monoclinic Ti3Mo5(010) surface in C2/m, 11.2 Å thick | r2SCAN+D3(BJ)-ATM | density of states within about 0.2 eV of the Fermi energy: 1.021 states/eV per atom
RuPt3 in P4/mmm, (110) surface, 7.7 Å film | HSE06 (remark: doubtful) | density of states within about 0.2 eV of the Fermi energy: 0.957 states/eV per atom
VTaC2, film with its surfaces parallel to the (100) planes, ~13 Å thick, outermost V replaced by Cr | PBEsol | density of states within about 0.2 eV of the Fermi energy: 0.556 states/eV per atom
tetragonal Ru3CoAl4(100) surface in I4/mmm, 10.4 Å thick | LDA | density of states within about 0.2 eV of the Fermi energy: 0.916 states/eV per atom
tetragonal Zr4RuRh(110) surface in P4/mmm, 6.9 Å thick | PBEsol (remark: doubtful) | density of states within about 0.2 eV of the Fermi energy: 1.116 states/eV per atom
monoclinic Sc3Sb2Te(100) surface in C2/m, 14.5 Å thick | r2SCAN+SOC | density of states within about 0.2 eV of the Fermi energy: 0.431 states/eV per atom
hexagonal CrIr(11-20) surface in P-6m2, 4.0 Å thick | r2SCAN+rVV10 (remark: doubtful: the cells may be in different spin or electronic states, so their differences needn't come from the stated change) | density of states within about 0.2 eV of the Fermi energy: 0.922 states/eV per atom
monoclinic Fe6Ga2Al in C2/m | PBEsol | density of states within about 0.2 eV of the Fermi energy: 0.647 states/eV per atom | spin polarisation in the vicinity of the Fermi level: -34.34 % | modulus of rigidity (Hill average): 46.41 GPa | Hill Young's modulus E_H: 127.5 GPa | highest spin moment of any atom: 2.302 μB | Poisson's ratio (Hill): 0.373
Sc2SiSe in R-3m, (11-20) surface, 5.7 Å film | BEEF-vdW | density of states within about 0.2 eV of the Fermi energy: 0.858 states/eV per atom
tetragonal TiVAs(100) surface in P4/nmm, 10.6 Å thick | vdW-DF2 | density of states within about 0.2 eV of the Fermi energy: 0.829 states/eV per atom
Ca4Mg in I4/m | LDA | density of states within about 0.2 eV of the Fermi energy: 1.206 states/eV per atom
tetragonal Ta8Ru(100) surface in I4/mmm, 9.7 Å thick | HISS | density of states within about 0.2 eV of the Fermi energy: 0.545 states/eV per atom
YCo2BGe, film with its surfaces parallel to the (100) planes, thickness t ≈ 7 Å (ordered-cell indices), Pt substitution at the outermost Co sites | r²SCAN | density of states within about 0.2 eV of the Fermi energy: 0.473 states/eV per atom
orthorhombic MoReS4 in Pmmn, two-dimensional crystal, 2L | LDA | density of states within about 0.2 eV of the Fermi energy: 0.499 states/eV per atom
monoclinic Pt5Al in C2/m | LDA | density of states within about 0.2 eV of the Fermi energy: 0.821 states/eV per atom
VMoFe2 in P4/mmm | optB86b-vdW | density of states within about 0.2 eV of the Fermi energy: 0.579 states/eV per atom | Fermi velocity averaged over the Fermi surface: 3.471 10⁵ m/s
Ti2Pt3Cu3 in R32, (10-10) surface, 10.1 Å film | HSE12s | density of states within about 0.2 eV of the Fermi energy: 0.425 states/eV per atom
cubic LaYAgAl(110) surface in F-43m, 7.8 Å thick | HSE06 (remark: doubtful) | density of states within about 0.2 eV of the Fermi energy: 0.481 states/eV per atom
rhombohedral IrCo2Al4 in R-3m | r2SCAN+rVV10 | density of states within about 0.2 eV of the Fermi energy: 0.578 states/eV per atom
orthorhombic WRh(100) surface in Pmma, 8.8 Å thick | PBEsol | density of states within about 0.2 eV of the Fermi energy: 0.855 states/eV per atom
Co2Pd3 in R-3m | r²SCAN | density of states within about 0.2 eV of the Fermi energy: 0.927 states/eV per atom | spin polarisation in the vicinity of the Fermi level: -64.60 % | highest spin moment of any atom: 2.120 μB
tetragonal NiCu4Al5 in P4/mmm | TASK | density of states within about 0.2 eV of the Fermi energy: 0.194 states/eV per atom
Ag4Cu3 in C2/m, (001) surface, 7.5 Å film | vdW-DF-cx (remark: doubtful) | density of states within about 0.2 eV of the Fermi energy: 0.304 states/eV per atom
rhombohedral Ni3Au2In2(0001) surface in R-3m, 13.3 Å thick | PBEsol | density of states within about 0.2 eV of the Fermi energy: 0.542 states/eV per atom
cubic TiAl12(001) surface in Im-3, 3.8 Å thick | PBEsol | density of states within about 0.2 eV of the Fermi energy: 0.782 states/eV per atom
tetragonal CaRuNiSi2 in I-4m2 | HSE06 | density of states within about 0.2 eV of the Fermi energy: 0.248 states/eV per atom
hexagonal LaRhP in P63/mmc | MS1 | density of states within about 0.2 eV of the Fermi energy: 0.841 states/eV per atom
orthorhombic TaW3(010) surface in Immm, 4.5 Å thick | HISS | density of states within about 0.2 eV of the Fermi energy: 0.768 states/eV per atom
hexagonal Be2Hf(11-20) surface in P6/mmm, 9.4 Å thick | r2SCAN+rVV10 | density of states within about 0.2 eV of the Fermi energy: 0.888 states/eV per atom
cubic TiIrPdCu(110) surface in F-43m, 10.7 Å thick | PBEsol | density of states within about 0.2 eV of the Fermi energy: 0.460 states/eV per atom
hcp Co in P63/mmc | HSE06 (remark: doubtful: the cells may be in different spin or electronic states, so their differences needn't come from the stated change) | density of states within about 0.2 eV of the Fermi energy: 0.507 states/eV per atom | spin polarisation in the vicinity of the Fermi level: -62.67 % | highest spin moment of any atom: 1.988 μB; vs measured: ordered moment = 1.72 μB (for Co, 0 K, neutron diffraction)
tetragonal Pt3Ga(101) surface in I4/mcm, 4.5 Å thick | r2SCAN+SOC (remark: doubtful) | density of states within about 0.2 eV of the Fermi energy: 0.814 states/eV per atom